Computed values

Compound & Theory & γ$_{int}$ [J m-2] \\
\hline
4H-SiC(000-1)–HfNi$_{2}$Ga interface & DFT-r2SCAN & 1.49 \\